Computed values

β-Si3N4, -1% uniaxial strain along [0001]
functional: PBE
remark: doubtful
average electron effective mass: 0.50 m0
measured: Si3N4 (amorphous): electron mass 0.5 m_e (film, approximate value)